Calculated properties

[rev-vdW-DF2] β-Si₃N₄(101̄0) (NH₂: 4.5 nm⁻², NH: 4.5 nm⁻²), band of the Si-N stretch of NH2 bonded to Si (2 modes per cell) at the reacting site after the step N-H* + HfCl4 → N-HfCl3* + HCl, simulation cell of 1.3 nm² (remark: the product may have lower forms): average length of the stretching bonds = 1.743 Å
[CCSD(T) with a fixed core hole on r2SCAN+rVV10 geometries] gaseous silicon tetrafluoride (SiF4), Si atom (bonded to 4 F), isolated molecule: Si 2p3/2 core-level shift with respect to Si bound to 4 H atoms in gaseous SiH₄ = 4.62 eV
[r2SCAN+rVV10] clean GaAs(110) surface, etch step CHF3(g) → CHF2 (on 1 As) + F (on 1 Ga) (CHF3 breaking its C-F bond), in-plane cell area of 1.35 nm² (remark: not checked against measurements): E_ads = E(surface + reactant) − E(surface) − E(reactant) = -0.29 eV, reaction energy ΔEr (product relative to isolated reactants) = -0.68 eV
[r2SCAN+rVV10] hydroxylated α-Al₂O₃(0001) surface with 15.3 nm⁻² of bridging OH, reaction O-H* + AlHMe2 → O-AlMe2* + H2 (first ligand exchange), simulation cell of area 1.37 nm² (remark: not checked against measurements): E(pre-reaction complex) − E(surface) − E(gas-phase reactant) = -1.92 eV, reaction energy ΔE at the best site sampled, with reactants and products at infinite separation = -2.47 eV
[r2SCAN+rVV10] a-WO₃, reaction W-O + H2 → W-H + H-O of one molecule with one W-O bond, scission of a representative 2.02 Å bond, with 5 O around the attacked tungsten and 2 W subtending 170° at the leaving oxygen (remark: not checked against measurements; a learned potential made the glass; its cells are open ones, with large voids; the search is unsure in glasses with a metal): energy of the pre-reaction complex relative to the gas-phase molecule and the bare glass = -0.12 eV
[PBEsol ΔSCF on r2SCAN+rVV10 geometries] bare Ge(100), with buckled dimers (p(2×2)), Ru atom (bonded to 9 C, and to Ge of the surface) of intact adsorbed RuCp2, coverage 0.78 per nm² (remark: not checked against measurements; partly dissociated, with a bond stretched by over 18%; less sure for a transition metal in a compound): core-level Ru 3d5/2 binding-energy shift (relative to Ru bonded to 10 C in gaseous RuCp2) = -0.45 eV
[HSE06 hybrid DFT] zinc on the hafnium site near the interface of a-HfO₂ on a-In₃GaZn₂O₈, 0.9 Å from interface 2 in a-HfO₂, coordinated by 8 O (remark: one site in one model; includes a wider rearrangement of the stack; involves a charge at which the stack's own anions bond to each other; not converged with the cell's size; this method missed its lab check): effective Hubbard correlation energy U of the defect at charge +1 = -0.24 eV
[RPBE//rev-vdW-DF2] the reaction SiBrCl3* → SiBrCl2* + Cl* on Si/Ti-terminated C54-TiSi2(131) (axes a < b < c): apparent activation barrier, referenced to the gas-phase reactant = 0.16 eV
[r2SCAN+rVV10] am-Ta₂O₅ with a surface OH concentration of 4.7 per nm², C atom (in C2H5Al; bonded to 3 H and C) of the adsorbed product of the step O-H* + O-AlEt2* → (O)2AlEt* + C2H6 (earlier: AlEt3 monomer binds at O-H and loses Et as C2H6), adsorbate coverage of 0.79 per nm² (remark: one small patch, and a learned potential made the glass; the surface is metastable, as it has a lower form; the product may have lower forms): d(C–H) = 1.09 Å, C-C bond distance = 1.54 Å, height relative to the topmost heavy atom of the surface before adsorption = 0.0 Å
[r2SCAN meta-GGA] Si(111) surface with every top-layer atom capped by a single H, recoil ejection of H from the surface, 50° off-normal (outward) kick at a random open azimuth on the outermost H atom, surface bond count 1 (H-Si), 1.15 nm² surface cell at 0 K (remark: Bader's method divides the host's own bonds unreliably): average Bader charge on the bonded Si neighbours prior to recoil = 0.66 e
[DFT (PBEsol)] Co (Fm-3m), solute Cu on the (111) surface, unreconstructed, with the B step (close-packed, with a triangular microfacet), on the vicinal (332) surface with terraces 11.3 Å wide, one Cu per 7.3 Å of step, with Cu as an adatom on the terrace, in an fcc hollow: z − z(unrelaxed terrace) = 1.84 Å, shortest copper-cobalt distance = 2.36 Å
[PBE0-D3(BJ) on r2SCAN+rVV10 geometries] a-Hf₂Si₂O₅N₂, reaction Si-N + H2 → Si-H + H-N of one molecule with one Si-N bond, at one 1.74 Å bond picked as typical, with the attacked Si bonded to 1 O and 3 N, and the leaving N to 2 Si and 1 Hf at angles of 91° and 138° to the bond (remark: a learned potential made the glass; the attacked bond doesn't fully break): calculated electronic gap of the cell at k = 0 in the transition state (TS) = 4.84 eV, calculated product-state energy gap of the cell at the Gamma point = 4.79 eV
[r2SCAN+rVV10] fluorinated (1̄11) surface of monoclinic HfO₂ with 18.3 F atoms per nm², surface F atom (bonded to Hf; 0.5 Å below the adsorbate-free surface's top heavy atom) beside intact adsorbed WF6, adsorbate coverage of 0.76 per nm² (remark: the surface is metastable, as it has a lower form; a bond of the surface opens): d(F–Hf) = 1.92 Å
[PBE0-D3(BJ)/SMD//B3LYP-D4] wet-etch step in which HF in water breaks the Si–Si bond of the SiH₃-SiH₃ model of silicon, with 2 extra explicit water molecules and 1 M etchant, via an associative route (remark: this method missed its lab check): Gibbs energy change ΔG for forming the prereaction complex from the separated reactants at 25 °C = 27.8 kJ mol⁻¹, free energy of activation from the separated reactants to the first transition state at 25 °C (Si–F bond formation with 2 hydrogen transfers) = 113.7 kJ mol⁻¹, free energy of the adduct intermediate relative to the isolated reactants at 25 °C = 105.7 kJ mol⁻¹, Gibbs energy ΔG of the second TS (silicon–silicon bond cleavage and hydrogen transfer) relative to the separate reactants at 25 °C = 113.2 kJ mol⁻¹, relative free energy of the product complex (PC) at 25 °C, with the sum of the isolated reactants set to zero = -41.0 kJ mol⁻¹
[HSE06 hybrid DFT] O interstitial near the m-HfO₂(001)/a-SiO₂ interface, 0.3 Å into the monoclinic HfO2 from interface 2, bonded to 2 O at charge +2, bonded to 2 Hf + 1 Si at charge -2 (remark: one site in one model; the defect moves or rebonds away from this site; its depth differs with its charge; this method missed its lab check; includes rebonding): vertical charge-transition level from +1 to 0, measured from the m-HfO₂ valence-band maximum = 4.03 eV, Franck-Condon shift in the final state of the +1 → 0 charge transition = 2.11 eV, mass-weighted distortion ΔQ (+1/0) = 16.4 amu^½ Å
[RPBE on rescaled r2SCAN geometries] triniobium aluminide (Nb₃Al) (Pm3̄n), free-standing 1.02 nm diameter [100] nanowire, 24 atoms per unit cell, composition Al₆Nb₁₈: largest local magnetic moment on any atom = 0.39 Bohr magnetons, minimum local magnetic moment (negative if antiparallel to the largest) = -0.12 Bohr magnetons, Σμ_i over all atoms in the 24-atom cell = 1.20 Bohr magnetons
[LC-ωPBE-D3(BJ)/SMD//B3LYP-D4] the aqueous cleavage of the Si-O bond of Si(CH2OH)(OH)2-OSiH3 (a cluster model of a low-k film or a silane's monolayer) by H3PO4, 3 further explicit waters, etchant at 1 mol/L, associative path (remark: this method missed its lab check; in ωB97M-V/SMD it lies below a neighboring minimum, so is no barrier from that side): relative Gibbs energy of TS1 (Si-O formation, 25 °C, separated reactants taken as zero) = 49.1 kJ mol⁻¹
[r2SCAN meta-GGA] amorphous In-Zn oxide (In:Zn = 1:1), O atom (neighbours Zn at 1.93 Å (which has 4 O), Zn at 2.04 Å (4 O), In at 2.21 Å (5 O), In at 2.47 Å (6 O); 2.46 Å from the defect) at an O vacancy (charge 0; the missing O was bonded to 2 In and 2 Zn; nearest metals Zn at 1.7 Å, In at 1.8 Å, In at 2.1 Å, Zn at 2.3 Å and Zn at 3.0 Å) (remark: not checked against measurements; a learned potential made the glass; with the core hole its sign may differ): initial-state oxygen 1s core-electron binding energy minus its mean value in the film without defects = 0.38 eV, O 1s BE shift (initial state only, same atom, defective minus pristine) = 0.39 eV
[ωB97X-D3(BJ)] the gas-phase abstraction Sn(CH3)4 + NH2 → Sn(CH2)(CH3)3 + NH3: C–H bond distance (reacting bond, first reactant) = 1.10 Å, C-H Mayer BO (reacting bond, reactant 1) = 0.95, q_Hirshfeld(Sn) in the first reactant = 0.52 e, first-reactant Hirshfeld net charge on the reacting C = -0.26 e
[r2SCAN meta-GGA] amorphous In-Ga-Zn-O (In:Ga:Zn = 5:1:6), O atom (bonded to 2 In, 1 Ga and 1 Zn; 3.96 Å from the defect) at interstitial H (charge -1; as H on metal; nearest metals In at 1.8 Å, In at 1.9 Å, In at 2.8 Å, Ga at 3.1 Å and In at 3.5 Å) (remark: such values missed their lab check; a learned potential made the glass; usually not the lowest form at this charge; includes a lasting rearrangement of the glass): C_Q (e²qQ/h) of ¹⁷O = 3.66 MHz, η (EFG) = 0.72
[RPBE//rev-vdW-DF2] SiH₄* → SiH₃* + H* step on Si-terminated CoSi₂(111) at a CH₂CHCH₂ precoverage of 6.3 nm⁻², A = 1.12 nm² (remark: the surface itself rearranges; the barrier may be too high, as the path starts above the reactants' lowest state; the layer rearranges into a higher form than its reference, and a lower one may exist; the search may have missed a lower arrangement of the layer; the barrier may be too low, as DFT didn't follow the whole path; the reactant is unbound in this method, so this means little): activation energy from the adsorbed reactant = 2.78 eV
[r2SCAN+rVV10] single Mn atom adsorbed on Rh(100) (remark: this method missed its lab check on metal adatoms; the program warned about an electronic state): adatom adsorption energy E_ads (gas-phase atom as zero, negative if bound) = -4.220 eV
[transition-state theory on rev-vdW-DF2//r2SCAN+rVV10] anatase TiO₂(001) with a terminal hydroxyl coverage of 4.7 OH/nm², reaction OH* + H2S → SH* + H2O (surface group's replacement), surface supercell of 1.28 nm² (remark: not checked against measurements; the products lie above the transition state): log10[k(300 °C)/s⁻¹], starting from the adsorbed state = 5.2, log10[k(400 °C)/s⁻¹], starting from the adsorbed state = 6.3
[DD-r2SCAN] hexagonal La2O3 (P-3m1), Bi on La's site, net spin 1 μB at charge -1 and 0 μB at charge -2 (remark: one charge is never the lowest (negative U); the same atoms are lower as another defect; such values missed their lab check): classical (Franck-Condon) emission energy for radiative electron capture at charge -1 = 0.56 eV, vertical excitation energy from the defect level to the CBM, initial charge state -2 = 2.99 eV